Simulation summary

| Formula | System | Method | Remark | Isotropic ¹¹B hyperfine coupling constant [MHz] | ¹¹B anisotropic hyperfine constant b (A∥ = a + 2b) [MHz] |
|---|---|---|---|---|---|
| c-BN | v(B), charge -2, spin 1/2, about C3v symmetry, nucleus: B with 4 N at 1.47 to 1.60 Å, 3.06 Å from the atom with the most spin, mean of 6 alike | HSE06 | in a test radical the isotropic part was over 25% off the all-electron value | -2.12 | 0.68 |